Calculated properties

We ran HSE06 on a (110) slab of orthorhombic RuCo4Ni (Amm2, No. 38) (4.3 Å film) and found that its net magnetic moment μ is 1.85 Bohr magnetons per atom.